Calculated properties

dielectric-dependent range-separated hybrid r2SCAN predicts that Cd on Sn's site in free-standing monolayer 1T-SnS2 (remark: such values missed their lab check) has a transition level above valence band (+1/0) of 1.31 eV, a transition level below conduction band (+1/0) of 2.28 eV, a transition level relative to the vacuum level (+1/0) of -6.72 eV, a transition level above valence band (0/-2) of 2.26 eV, a transition level below conduction band (0/-2) of 1.33 eV and a transition level relative to the vacuum level (0/-2) of -5.77 eV. r2SCAN+rVV10//rev-vdW-DF2 predicts that SiI3* on Si-terminated t-MoSi2(112) (remark: the same calculation in rev-vdW-DF2 missed its lab check) has a formation energy (against HI(g), SiH4(g) and H2(g)) of -3.71 eV.